Simulation summary

[B2GP-PLYP-D3(BJ)//ωB97X-D3(BJ)] gas-phase dissociation Cu(OMe) → Cu + OCH3 (remark: not checked against measurements): bond dissociation energy at 0 K = 2.50 eV
[rev-vdW-DF2//r2SCAN+rVV10] fluorinated m-HfO2(-111), F areal density 18.3 × 10¹⁴ cm⁻², ligand transfer F* + TiCl4 → Cl* + TiFCl3, which hands Cl to a top Hf atom (originally bonded to 5 F and 3 O; already with 1 Cl in place of as many F), A = 1.31 nm² per surface cell (remark: not checked against measurements; the ligand ends on another atom; the starting surface has a lower form; the surface is metastable, as it has a lower form): reaction energy (from the separated reactants to the separated products) = 0.11 eV, desorption energy of the gaseous product = 0.01 eV
[r2SCAN-D4//ωB97X-D3(BJ)] the gas-phase dissociation SnF4(thf) → SnF3(thf) + F, thf: tetrahydrofuran (remark: not checked against measurements): bond dissociation energy at 0 K = 4.77 eV
[RPBE] cluster of 6 Al atoms on the clean Ta termination of θ-TaN(0001), best structure from the search, no reaction with the substrate (remark: the same calculation in r2SCAN+rVV10 missed its lab check; a larger cell may hold a lower, longer shape): energy to detach one atom as an isolated adatom = 0.98 eV, energy to split into adsorbed clusters of 4 and 2 atoms = 1.67 eV